compound & system & functional & remark & ⁶⁷Zn NMR quadrupolar coupling parameter C_Q [MHz] & quadrupolar asymmetry parameter η$_{Q}$ \\
\hline
amorphous InGaZnO4 & Zn atom (with a share of the trapped electrons; neighbours O at 2.01, 2.01 and 2.22 Å; nearest metal Ga at 2.48 Å; 3.75 Å from the defect) at interstitial H (charge -1; as a hydroxyl; nearest metals Ga at 2.4 Å, Ga at 2.5 Å, Zn at 2.8 Å, Ga at 2.9 Å and Ga at 3.1 Å) & HSE06 on r2SCAN geometries & such values missed their lab check; a learned potential made the glass; metals trap two of the electrons, and in HSE06 such forms are almost never as stable as charge +1 & 28.0 & 0.74 \\